| Compound | Case | Theory | Remark | Initial-state Bader charge of Ru (no core hole) [e] | QTAIM charge of Ru in the presence of the core hole, including the hole's charge [e] |
|---|---|---|---|---|---|
| O(2×2)/Ru(0001) surface with hcp-site O at 1/4 ML coverage | surface Ru atom (bonded to H, O and 9 Ru, and to Ge of the adsorbate; 1.0 Å below the adsorbate-free surface's top heavy atom) beside reacted GeH4 (split into GeH3 (on Ru) and H (on Ru)), θ = 0.99 nm⁻² | r2SCAN on r2SCAN+rVV10 geometries | other products may be lower | 0.17 | -0.14 |